1. bare Si(100), with buckled dimers (p(2×2)), C atom (bonded to H, 2 C and Mg; one of 4 alike) of intact adsorbed MgCp2, coverage 0.85 per nm²: PBEsol ΔSCF on r²SCAN+rVV10 geometries (remark: not checked against measurements; partly dissociated, with a bond stretched by over 18%; less sure, as electrons probably drifted into a level that the hole pulls down) C 1s core-level shift (CLS) referenced to the C atom with H, 2 C and Mg neighbors in an isolated MgCp2 molecule -0.30 eV
2. Mo(110), with half a layer of O in threefold hollows (2×1), C atom (in C6H15O3Si; bonded to 2 H, O and C; one of 3 alike) of reacted Si(OEt)4 (split into C6H15O3Si (on Mo and O) and C2H5O (on Mo)), coverage 0.89 per nm²: PBEsol ΔSCF on r²SCAN+rVV10 geometries (remark: not checked against measurements; other products may be lower; the hole is probably overscreened in this small cell) core-level C 1s binding-energy shift (relative to C bonded to 2 H, O and C in gaseous Si(OEt)4, after adding the adsorbate-free surface's work function) -0.17 eV
3. OH-terminated amorphous SiO2 (4.1 OH nm⁻²), C atom (in C4H10OSi; bonded to 3 H and C) of the adsorbed product of the step O-H* + O-Si(nPr)(OMe)2* → (O)2Si(nPr)(OMe)* + MeOH (earlier: Si(nPr)(OMe)3 binds at O-H and loses OMe as MeOH), θ = 0.69 nm⁻²: HSE06 ΔSCF on r²SCAN+rVV10 geometries (remark: not checked against measurements; one small patch, and a learned potential made the glass; the surface is metastable, as it has a lower form; the product may have lower forms) core-level C 1s binding-energy shift (relative to C bonded to 3 H and C in gaseous Si(nPr)(OMe)3) 0.24 eV
4. pristine ruthenium (0001) substrate, C atom (in C8H10ORu; bonded to O and Ru, and to 2 Ru of the surface) of reacted RuCpEt(CO)2 (split into C8H10ORu (on Ru) and CO (on Ru)), θ = 0.99 nm⁻²: RPBE ΔSCF on r²SCAN+rVV10 geometries (remark: not checked against measurements; other products may be lower) core-level C 1s binding-energy shift (relative to C bonded to O and Ru in gaseous RuCpEt(CO)2, after adding the adsorbate-free surface's work function) -2.00 eV
5. Ir(111) slab with a p(2×2) array of O adatoms in threefold fcc positions (¼ monolayer), C atom (in C9H15Pt; bonded to H, 2 C and Pt; one of 3 alike) of the adsorbed product of the step Pt(MeCp)Me3 → C9H15Pt* + H* (Pt(MeCp)Me3 dissociates at a C-H bond of the ring's methyl), θ = 0.98 nm⁻²: r²SCAN ΔSCF on r²SCAN+rVV10 geometries (remark: not checked against measurements; the product may have lower forms) core-level C 1s binding-energy shift (relative to C bonded to H, 2 C and Pt in gaseous Pt(MeCp)Me3, 1.43, 1.43 and 2.33 Å from its heavy neighbours, after adding the adsorbate-free surface's work function) 0.29 eV, initial-state part of the C 1s shift (relative to C bonded to H, 2 C and Pt in gaseous Pt(MeCp)Me3, 1.43, 1.43 and 2.33 Å from its heavy neighbours, after adding the adsorbate-free surface's work function) 2.07 eV, final-state (screening) part of the C 1s shift (relative to C bonded to H, 2 C and Pt in gaseous Pt(MeCp)Me3, 1.43, 1.43 and 2.33 Å from its heavy neighbours, after adding the adsorbate-free surface's work function) -1.78 eV
6. bare AlN(10-10), C atom (in C3H9Si; bonded to 3 H and Si; one of 2 alike) of the adsorbed product of the step SiMe3(NMe2) → SiMe3* + NMe2*, coverage 1.08 per nm²: HSE06 ΔSCF on r²SCAN+rVV10 geometries (remark: not checked against measurements; the product may have lower forms) C 1s core-level shift (CLS) from the C site with 3 H and one Si as nearest neighbors in an isolated DMATMS molecule -1.04 eV
7. hydroxylated monoclinic HfO2(-111), with 2.3 terminal OH and 2.3 bridging OH per nm², C atom (in C6H6N; bonded to H and 2 C; one of 5 alike) of the adsorbed product of the step OH* + aniline → NHPh* + H2O, coverage 0.76 per nm²: r²SCAN ΔSCF on r²SCAN+rVV10 geometries (remark: not checked against measurements; the product may have lower forms) core-level C 1s binding-energy shift (relative to C bonded to H and 2 C in gaseous aniline, 1.39 and 1.40 Å from its heavy neighbours) -0.63 eV, initial-state part of the C 1s shift (relative to C bonded to H and 2 C in gaseous aniline, 1.39 and 1.40 Å from its heavy neighbours) 0.61 eV, final-state (screening) part of the C 1s shift (relative to C bonded to H and 2 C in gaseous aniline, 1.39 and 1.40 Å from its heavy neighbours) -1.24 eV
8. pristine cobalt (0001) substrate, C atom (bonded to H and 2 C, and to 2 Co of the surface) of intact adsorbed acetylacetone (enol), θ = 1.19 nm⁻²: PBEsol ΔSCF on r²SCAN+rVV10 geometries (remark: not checked against measurements) core-level C 1s binding-energy shift (relative to C bonded to H and 2 C in gaseous Hacac, after adding the adsorbate-free surface's work function) -0.52 eV
9. 4H-SiC in P63mc, vacancy of C next to a vacancy of C, 4H polytype, charge -2, on the C site with 4 Si at 1.89 Å, atom: C with 4 Si at 1.85 to 2.25 Å, 3.0 Å from the defect: HSE06 ΔSCF on r²SCAN geometries (remark: such values missed their lab check) C 1s binding energy shift with respect to the corresponding site in the pristine bulk -1.23 eV, C 1s XPS chemical shift vs. the mean of all carbon sites in the defect-free crystal -1.26 eV
10. (0001)-oriented β-Si3N4 with surface concentrations of 6.0 × 10¹⁴ NH2/cm² and 6.0 × 10¹⁴ NH/cm², C atom (in C6H18N3Ti; bonded to 3 H and N; one of 6 alike) of the adsorbed product of the step N-H* + Ti(NMe2)4 → N-Ti(NMe2)3* + HNMe2, θ = 0.67 nm⁻²: PBEsol ΔSCF on r²SCAN+rVV10 geometries (remark: not checked against measurements; the product may have lower forms) C 1s binding energy shift relative to C bonded to 3 H and N in gas-phase TDMAT -0.96 eV
11. bare non-crystalline InGaZnO4, C atom (bonded to O and Co; C-O 1.14 Å, C-Co 1.76 Å; one of 5 alike) of intact adsorbed dicobalt hexacarbonyl tert-butylacetylene, θ = 0.86 nm⁻²: HSE06 ΔSCF on r²SCAN+rVV10 geometries (remark: not checked against measurements; one small patch, and a learned potential made the glass; less sure, as electrons probably drifted into a level that the hole pulls down) core-level C 1s binding-energy shift (relative to C bonded to O and Co in gaseous CCTBA) -0.02 eV
12. pristine copper (111) substrate, C atom (bonded to 3 H and N; one of 6 alike) of intact adsorbed HfCp(NMe2)3, θ = 0.67 nm⁻²: PBEsol ΔSCF on r²SCAN+rVV10 geometries (remark: not checked against measurements) C 1s core-level shift relative to C bonded to 3 H and N in gas-phase HfCp(NMe2)3, with the work function of the adsorbate-free surface added -0.47 eV
13. bare, unpassivated (-111) surface of the monoclinic polymorph of ZrO2, C atom (bonded to 2 H and 2 C; one of 2 alike) of intact adsorbed Ru(EtCp)2, θ = 0.75 nm⁻²: r²SCAN ΔSCF on r²SCAN+rVV10 geometries (remark: not checked against measurements) core-level C 1s binding-energy shift (relative to C bonded to 2 H and 2 C in gaseous Ru(EtCp)2) 0.05 eV, initial-state part of the C 1s shift (relative to C bonded to 2 H and 2 C in gaseous Ru(EtCp)2) 0.84 eV, final-state (screening) part of the C 1s shift (relative to C bonded to 2 H and 2 C in gaseous Ru(EtCp)2) -0.79 eV
14. bare α-Al2O3(0001), C atom (in C2H6N; bonded to 3 H and N; one of 2 alike) of the adsorbed product of the step SiMe3(NMe2) → SiMe3* + NMe2*, coverage 0.73 per nm²: r²SCAN ΔSCF on r²SCAN+rVV10 geometries (remark: not checked against measurements; the product may have lower forms) C 1s core-level shift (CLS) from the C site with 3 H and one N as nearest neighbors in an isolated DMATMS molecule -1.88 eV, initial-state C 1s CLS (ref.: C bonded to 3 H and N in gas-phase DMATMS) -1.01 eV, ΔBE_FS(C 1s) (final-state term, vs C bonded to 3 H and N in gas-phase Me3SiNMe2) -0.87 eV
15. pristine rhodium (111) substrate, C atom (in C4MoO4; bonded to O and Mo, and to 3 Rh of the surface) of reacted Mo(CO)6 (split into C4MoO4 (on Rh) and 2 × CO (on Rh)), θ = 1.01 nm⁻²: r²SCAN ΔSCF on r²SCAN+rVV10 geometries (remark: not checked against measurements; other products may be lower) C 1s core-level shift (work function of the adsorbate-free surface added) with respect to C bound to O and Mo in gaseous molybdenum hexacarbonyl -2.98 eV, initial-state part of the C 1s shift (relative to C bonded to O and Mo in gaseous hexacarbonylmolybdenum, after adding the adsorbate-free surface's work function) 0.14 eV, final-state (screening) part of the C 1s shift (relative to C bonded to O and Mo in gaseous hexacarbonylmolybdenum, after adding the adsorbate-free surface's work function) -3.12 eV
16. clean (110)-oriented RuAl surface, C atom (in C5MoO5; bonded to O and Mo, and to 2 Ru of the surface; one of 2 alike) of reacted Mo(CO)6 (split into C5MoO5 (on Al and Ru) and CO (on Al and Ru)), θ = 1.00 nm⁻²: r²SCAN ΔSCF on r²SCAN+rVV10 geometries (remark: not checked against measurements; other products may be lower) C 1s core-level shift (work function of the adsorbate-free surface added) with respect to C bound to O and Mo in gaseous molybdenum hexacarbonyl -3.42 eV, initial-state part of the C 1s shift (relative to C bonded to O and Mo in gaseous hexacarbonylmolybdenum, after adding the adsorbate-free surface's work function) -0.39 eV, final-state (screening) part of the C 1s shift (relative to C bonded to O and Mo in gaseous hexacarbonylmolybdenum, after adding the adsorbate-free surface's work function) -3.03 eV